r²SCAN+rVV10 run on amorphous HfO2 with 6.7 OH per nm², surface Hf atom (bonded to 6 O, and to O of the adsorbate; 3.7 Å below the adsorbate-free surface's top heavy atom) beside reacted HCHO (turned into CH3O2 (with OH from the slab, on Hf)), coverage 0.84 per nm² (remark: one small patch, and a learned potential made the glass; other products may be lower) finished: min. Hf-O bond distance = 2.08 Å, largest bond length d(Hf–O) = 2.27 Å, length of the Hf-O bond to the adsorbed species = 2.22 Å